r2SCAN+rVV10 predicts that the etch step (*Si)SiF3 + H2O(g) → *SiH + SiF3(OH)(g) (H2O breaking the last Si-Si back bond; once the site has reacted with 2 HF) on Si(111), with one H on each top Si atom (1.15 nm² cell) (remark: not checked against measurements) has an adsorption energy before reaction (negative if bound) of -0.22 eV, a reaction energy (from the separated reactants to the separated products) of -1.36 eV, a reaction energy (from the separated reactants to the adsorbed products, before desorption) of -1.74 eV and a desorption energy of the gaseous product of 0.37 eV. rev-vdW-DF2//r2SCAN+rVV10 gives the etch step (*O)SiF3 + CH2F2(g) → *OCH2F + SiF4(g) (CH2F2 breaking the last Si-O back bond; once the site has reacted with 2 HF) on SiO2(101) surface in the α-cristobalite phase with a silanol number of 4.9 OH/nm² (single silanols) (in-plane cell area of 1.63 nm²) (remark: not checked against measurements) an adsorption energy before reaction (negative if bound) of -0.36 eV, a reaction energy (from the separated reactants to the separated products) of -0.07 eV, a reaction energy (from the separated reactants to the separated products, at the best site found) of -0.18 eV, a reaction energy (from the separated reactants to the adsorbed products, before desorption) of -0.46 eV and a desorption energy of the gaseous product of 0.39 eV. r2SCAN+rVV10 predicts that the etch step (*Ge)(*GeH)(*Si)SiF + HF(g) → (*Ge)(*Si)SiF2 + *GeH2 (HF breaking the Si-Ge dimer bond) on Si0.5Ge0.5(100) 2×1 with a single H bonded to each dimer atom (initial first coordination shell of one Si: F, Si, Ge and Ge at 1.61, 2.36, 2.39 and 2.45 Å respectively, in-plane cell area 1.22 nm²) (remark: not checked against measurements; one random arrangement of the alloy) has an adsorption energy before reaction (negative if bound) of -0.39 eV and a reaction energy (from the separated reactants to the product) of -1.53 eV.